TaRhGe (Pnma), r²SCAN meta-GGA geometry, axes labelled c, a, b from longest to shortest by DFT-r2SCAN => Sharvin conductance per unit area through the (001) plane 0.109 ×10¹⁵ S/m², Sharvin conductance per unit area through the (100) plane 0.118 ×10¹⁵ S/m², Sharvin conductance per unit area through the (010) plane 0.130 ×10¹⁵ S/m², Sharvin conductance per unit area through the (110) plane 0.126 ×10¹⁵ S/m², Sharvin conductance per unit area through the (101) plane 0.110 ×10¹⁵ S/m², Sharvin conductance per unit area through the (011) plane 0.125 ×10¹⁵ S/m²
B2 PdCu by RPBE (remark: not checked against measurements) => Sharvin conductance per unit area through the (001) plane 0.797 ×10¹⁵ S/m², Sharvin conductance per unit area through the (110) plane 0.696 ×10¹⁵ S/m², Sharvin conductance per unit area through the (111) plane 0.732 ×10¹⁵ S/m², mean ballistic G/A, averaged over all planes 0.738 ×10¹⁵ S/m²
YPdGe (Imm2), geometry optimized at the r²SCAN level, axis convention a < c < b by DFT-PBEsol => Sharvin conductance per unit area through the (001) plane 0.205 ×10¹⁵ S/m², Sharvin conductance per unit area through the (100) plane 0.413 ×10¹⁵ S/m², Sharvin conductance per unit area through the (010) plane 0.198 ×10¹⁵ S/m², Sharvin conductance per unit area through the (110) plane 0.407 ×10¹⁵ S/m², Sharvin conductance per unit area through the (101) plane 0.375 ×10¹⁵ S/m², Sharvin conductance per unit area through the (011) plane 0.207 ×10¹⁵ S/m²
epsilon-NiIn by DFT-HSE06 (remark: not checked against measurements; this method has a lower state, which isn't used) => Sharvin conductance per unit area through the (0001) plane 0.913 ×10¹⁵ S/m², Sharvin conductance per unit area through the (10-10) plane 0.332 ×10¹⁵ S/m², Sharvin conductance per unit area through the (11-20) plane 0.330 ×10¹⁵ S/m², Sharvin conductance per unit area through the (10-11) plane 0.699 ×10¹⁵ S/m², mean ballistic G/A, averaged over all planes 0.557 ×10¹⁵ S/m²
rock-salt YS (Fm-3m), r2SCAN structure by r2SCAN + SOC => Sharvin conductance per unit area through the (001) plane 0.701 ×10¹⁵ S/m², Sharvin conductance per unit area through the (110) plane 0.759 ×10¹⁵ S/m², Sharvin conductance per unit area through the (111) plane 0.780 ×10¹⁵ S/m²
Lu5Au2Te2 (Cmce), r²SCAN geometry, b < c < a setting by LAK (remark: without dispersion, so weakly bound layers or chains may lie too far apart) => Sharvin conductance per unit area through the (001) plane 0.261 ×10¹⁵ S/m², Sharvin conductance per unit area through the (100) plane 0.122 ×10¹⁵ S/m², Sharvin conductance per unit area through the (010) plane 0.221 ×10¹⁵ S/m², Sharvin conductance per unit area through the (110) plane 0.206 ×10¹⁵ S/m², Sharvin conductance per unit area through the (101) plane 0.239 ×10¹⁵ S/m², Sharvin conductance per unit area through the (011) plane 0.235 ×10¹⁵ S/m²
Zr5InPb3 (P63/mcm), geometry optimized at the r²SCAN level by DFT-PBEsol => Sharvin conductance per unit area through the (0001) plane 0.429 ×10¹⁵ S/m², Sharvin conductance per unit area through the (10-10) plane 0.217 ×10¹⁵ S/m², Sharvin conductance per unit area through the (11-20) plane 0.219 ×10¹⁵ S/m², Sharvin conductance per unit area through the (10-11) plane 0.379 ×10¹⁵ S/m²
TiAs2 (Pnnm), crystal structure from r2SCAN, cell edges c, a, b in order of increasing length by DFT-PBEsol => Sharvin conductance per unit area through the (001) plane 0.130 ×10¹⁵ S/m², Sharvin conductance per unit area through the (100) plane 0.0875 ×10¹⁵ S/m², Sharvin conductance per unit area through the (010) plane 0.166 ×10¹⁵ S/m², Sharvin conductance per unit area through the (110) plane 0.118 ×10¹⁵ S/m², Sharvin conductance per unit area through the (101) plane 0.129 ×10¹⁵ S/m², Sharvin conductance per unit area through the (011) plane 0.134 ×10¹⁵ S/m²